First-principles data

Formula & Symmetry & Case & Method & Result \\
\hline
MoHgInF6 & P312 & on the lattice of MoZnInF6 & HISS & largest spin moment on one atom 2.002 μB \\
cubic Cs$_{2}$KMoF$_{6}$ (cesium potassium molybdenum fluoride) & Fm$\bar{3}$m, cubic & - & DFT (LDA) & largest spin moment on one atom 2.381 μB \\
triclinic CuNbVO$_{6}$ (copper niobium vanadium oxide) & P1, triclinic & - & DFT-PBEsol & largest spin moment on one atom 0.574 μB \\
monoclinic NiC$_{2}$N$_{2}$SeS & Cm, monoclinic & under uniaxial strain of -1.5% in the [010] direction & r2SCAN+rVV10 & largest spin moment on one atom 1.462 μB; energy relative to the unstrained cell 0.538 meV/atom; uniaxial stress, positive in tension -0.712 GPa \\